crystal	symmetry	case	method	remark	result
CoPSe (100)	No. 14	11.1 Å thin film	HISS	doubtful: it includes the strain energy of another functional's geometry	surface energy 0.7 J/m2
OTa	No. 221	-	LAK	-	density of states within about 0.4 eV of the Fermi level 0.256 states/eV per atom
AuC$_2$Na	No. 123	-	SevenNet-0 (machine-learned potential)	-	volume 19 Å³/atom
ZrMnGe	-	(001) film, about 14 Å thick (on the ordered crystal's own axes)	DFT (LDA)	-	calculated band gap 0.0 eV
Cu$_5$Pt$_3$	No. 65	neutral copper antisite on the platinum site (Cu$_{Pt}$) (next to 10 Cu and 2 Pt), supercell size: 32 atoms	r2SCAN+rVV10+SOC	-	density of states within about 0.4 eV of the Fermi level 0.599 states/eV per atom
HfIr$_2$Y	No. 71	-	SG4	-	volume 18 Å³/atom
Al$_2$In$_3$NP$_4$ (010)	No. 8	7.8 Å thin film	DFT (LDA)	-	ionization energy 5.6 eV
perovskite GaO$_3$Y	No. 62	substitutional carbon on the oxygen site (C$_{O}$) (4-fold site), sublattice concentration 1/24	SCAN+rVV10	-	net spin moment of the cell 2 μB
Ga$_2$In$_2$SSe$_3$	No. 6	2D sheet, 2-layer slab	rev-vdW-DF2	-	calculated smallest direct gap 1.179 eV
SrZnSn2	P21/m	(010) surface, 6.8 Å film	DFT-r2SCAN	-	work function 4.0 eV
BaCaZn	No. 129	substitutional copper on the zinc site (Cu$_{Zn}$), sublattice concentration 1/8	DFT-PBEsol	-	substitution energy 0.5 eV
Ba2Zr3O8	C2/m	-	DFT (LDA)	doubtful: it includes the strain energy of another functional's geometry	energy of formation -3.6 eV/atom
Cu$_2$Pt$_2$RuTa	No. 44	-	DFT (LDA)	-	density of states within about 0.4 eV of the Fermi level 0.813 states/eV per atom
NbReS$_2$Te$_2$	No. 44	neutral sulfur vacancy (V$_{S}$) (next to 2 Nb and 1 Re), 36-atom supercell, referenced to the pure elements	DFT-HSE06	doubtful: it includes the strain energy of another functional's geometry	defect formation energy 3.6 eV
Ag2ZnSnS4	I-42m	Ti substituting for Sn, 1 in 4	DFT-PBEsol	-	substitution energy -2.3 eV
Cd$_2$CuInSe$_4$ (010)	No. 8	4.2 Å thin film	DFT-HSE06	-	ionization energy 5.9 eV